Simulation summary

At the optB88-vdW//rev-vdW-DF2 level, CCHCHCCHCHCH$_{2}$CO* → CCHCHCCHCHCHCO* + H* on Rh(211) (remark: the same calculation in rev-vdW-DF2 missed its lab check) shows an activation barrier from the adsorbed reactant of 0.85 eV. According to RPBE//rev-vdW-DF2, the reaction Zn(dmap)* → Zn* + dmap* on Cu(111) (dmap: 1-dimethylamino-2-propoxide) has an activation barrier from the adsorbed reactant of 0.97 eV. At the rev-vdW-DF2 level, the reaction Ru(Me-amd)2(CO)2* → Ru(Me-amd)(CO)2* + Me-amd* on Ru(0001) precovered with 10.1 H per nm² (1.59 nm² cell, Me-amd: N,N'-dimethylacetamidinate) (remark: this method missed its lab check on clean surfaces' barriers; the search may have missed a lower arrangement of the layer; DFT didn't follow the whole path) shows an activation barrier from the adsorbed reactant of 0.27 eV and an energy of the transition state relative to the gas-phase reactant of -2.72 eV. At the RPBE//rev-vdW-DF2 level, the reaction cyclo[CCCHCHCH]* → CHCHCHCC* on Ni-terminated δ-Ni2Si(100) (axes b < a < c) shows an activation barrier from the adsorbed reactant of 1.35 eV. At the rev-vdW-DF2 level, the reaction cyclo[C(CH3)CH2CH2CHCH]* → MeCpH* + H* on Sc/Si-terminated ScSi(010) (axes c < a < b) (MeCpH: 1-methylcyclopentadiene) (remark: this method missed its lab check; the program warned about an electronic state; the barrier may be too low, as DFT didn't follow the whole path) shows an activation barrier from the adsorbed reactant of 0.77 eV. According to rev-vdW-DF2, the reaction Al(CH3)Cl* → AlCl* + CH3* on Al-terminated Al3Ti(110) (remark: this method missed its lab check; the top lies below the separated reactants or products) has an activation barrier from the adsorbed reactant of 0.44 eV. According to rev-vdW-DF2, the reaction CH4* → CH3* + H* on Ni/Si-terminated NiSi(010) (axes b < a < c) (remark: this method missed its lab check) has an activation barrier from the adsorbed reactant of 1.24 eV and an energy of the transition state relative to the gas-phase reactant of 1.12 eV. At the RPBE//rev-vdW-DF2 level, HCHO* → HCO* + H* on Mo(110) shows an activation barrier from the adsorbed reactant of 0.42 eV and an energy of the transition state relative to the gas-phase reactant of -1.15 eV. At the RPBE//rev-vdW-DF2 level, the elementary step CH$_{3}$CH* → CH$_{2}$CH* + H* on Si-terminated MoSi$_{2}$(10-11) (hexagonal phase) shows an activation barrier from the adsorbed reactant of 1.21 eV. At the rev-vdW-DF2 level, the reaction AlCl2F* → AlCl2* + F* on Al/Rh-terminated RhAl(110) (remark: this method missed its lab check) shows an activation barrier from the adsorbed reactant of 0.76 eV and an energy of the transition state relative to the gas-phase reactant of -1.29 eV. At the RPBE//rev-vdW-DF2 level, the reaction Al(C2H5)2Br* → Al(C2H5)2* + Br* on Al-terminated Al3Ta(110) shows an activation barrier from the adsorbed reactant of 0.34 eV and an energy of the transition state relative to the gas-phase reactant of -0.21 eV. According to r2SCAN+rVV10//rev-vdW-DF2, SiBrCl$_{2}$* → SiBrCl* + Cl* on the Si/Ti-terminated C54-TiSi$_{2}$(131) surface (lattice parameters a < b < c) (remark: the same calculation in rev-vdW-DF2 missed its lab check) has an activation barrier from the adsorbed reactant of 0.22 eV. According to optB88-vdW//rev-vdW-DF2, the rearrangement of adsorbed Ta(NH)Br$_{5}$ to adsorbed Ta(HBr)NBr$_{4}$ on the N-terminated (10-11) surface of ε-TaN (remark: the same calculation in rev-vdW-DF2 missed its lab check; only an estimate, as no saddle converged) has an activation barrier from the adsorbed reactant of 1.17 eV. According to optB88-vdW//rev-vdW-DF2, the reaction MoO2(NH)Br2* → MoO2(NH)Br* + Br* on Mo/N-terminated β-Mo2N(001) (remark: the same calculation in rev-vdW-DF2 missed its lab check) has an activation barrier from the adsorbed reactant of 0.02 eV. At the r2SCAN+rVV10//rev-vdW-DF2 level, the reaction Pt(MeCp)* → Pt* + (MeCp)* on Si-terminated PtSi(011) (axes b < a < c) (remark: the same calculation in rev-vdW-DF2 missed its lab check; the saddle is mainly another motion than the bond's breaking) shows an activation barrier from the adsorbed reactant of 0.62 eV. According to RPBE//rev-vdW-DF2, CCHCHCHC(ad) → CCHCHCC(ad) + H(ad) on Al/Ni-terminated NiAl(110) precovered with 8.5 × 10¹⁴ O atoms/cm² (0.94 nm² cell) (remark: the layer rearranges into a higher form than its reference, and a lower one may exist; the surface itself rearranges) has an activation barrier from the adsorbed reactant of 2.79 eV and a reverse activation barrier from the separately adsorbed products of 1.20 eV. According to RPBE//rev-vdW-DF2, the reaction BO* → B* + O* on Si-terminated tetragonal WSi2(112) (remark: the surface itself rearranges; a lower path, on which other bonds change too, may exist; the barrier may be too low, as DFT didn't follow the whole path) has an activation barrier from the adsorbed reactant of 1.86 eV. According to rev-vdW-DF2, CH$_{3}$N(C)CHCH(O)N(CH)CH$_{3}$* → CH$_{3}$N(C)CH(O)CHN(C)CH$_{3}$* + H* on Co(0001) (remark: this method missed its lab check) has an activation barrier from the adsorbed reactant of 0.16 eV. According to optB88-vdW//rev-vdW-DF2, the dissociation of adsorbed CH$_{3}$OH into adsorbed CH$_{3}$O and adsorbed H on the Ru/Si-terminated (110) surface of CsCl-type RuSi (remark: the same calculation in rev-vdW-DF2 missed its lab check) has an activation barrier from the adsorbed reactant of 0.64 eV and an energy of the transition state relative to the gas-phase reactant of 0.04 eV. According to rev-vdW-DF2, the reaction CN* → C* + N* on Si-terminated MnP-type RhSi(011) (axes b < a < c) (remark: this method missed its lab check; the barrier may be too low, as DFT didn't follow the whole path) has an activation barrier from the adsorbed reactant of 3.24 eV. According to RPBE//rev-vdW-DF2, the reaction W((CH3)3CN)2(CH3NCH2)(N(CH3)2)* → W((CH3)3CN)2(N(CH3)2)* + CH3NCH2* on W(110) (remark: the barrier may be too low, as DFT didn't follow the whole path; an earlier saddle may be higher) has an activation barrier from the adsorbed reactant of 0.20 eV. At the r2SCAN+rVV10//rev-vdW-DF2 level, the reaction C2H4* → 2 CH2* on Si-terminated ZrSi2(021) (axes c < a < b) (remark: the same calculation in rev-vdW-DF2 missed its lab check) shows an activation barrier from the adsorbed reactant of 0.77 eV and an energy of the transition state relative to the gas-phase reactant of -0.68 eV. According to rev-vdW-DF2, the reaction N2H4* → 2 NH2* on Ir(111) precovered with 3.9 NH per nm² (1.03 nm² cell) (remark: this method missed its lab check on clean surfaces' barriers; the layer has a lower arrangement that the search missed; the search may have missed a lower arrangement of the layer) has an activation barrier from the adsorbed reactant of 0.37 eV, a reverse activation barrier from the separately adsorbed products of 1.19 eV and an energy of the transition state less that on the clean surface, both relative to the gas of 0.63 eV. According to optB88-vdW//rev-vdW-DF2, *SiFCH$_{3}$ → *CH$_{3}$ + *SiF on the Si-terminated (111) facet of NiSi$_{2}$ (remark: the same calculation in rev-vdW-DF2 missed its lab check) has an activation barrier from the adsorbed reactant of 1.30 eV.